According to DD-PBE0, one N atom replacing one O atom in a-InGaZnO4 cooled at a rate of 270 K ps⁻¹ (O site with Ga–O = 1.84 Å, Zn–O = 2.05, 2.18 Å and In–O = 2.14 Å before defect formation) (remark: a learned potential made the glass; not checked against measurements, and a related check on crystals missed; a single hole may be bound too weakly; one site in one model) has a (+1/0) CTL below the CBM of 1.80 eV, a (0/−1) CTL below the CBM of 1.56 eV, a (+1/0) CTL above the VBM of 1.54 eV and a (0/−1) CTL above the VBM of 1.79 eV.